Simulation summary

amorphous InGaZnO4 of low density (4.75 g/cm³), Ga atom (bonded to 4 O; 3.42 Å from the defect) at an O vacancy (charge 0; the missing O was bonded to 2 In and 1 Ga; nearest metals Ga at 1.9 Å, In at 1.9 Å, In at 2.4 Å, Zn at 3.3 Å and Zn at 3.4 Å) by r2SCAN (remark: not checked against measurements; a learned potential made the glass; the structure isn't a minimum in HSE06; with the core hole its sign may differ) -> initial-state Ga 1s binding-energy shift (relative to its element's mean in the defect-free film) 0.23 eV, initial-state Ga 1s binding-energy shift (relative to the same atom without the defect) 0.32 eV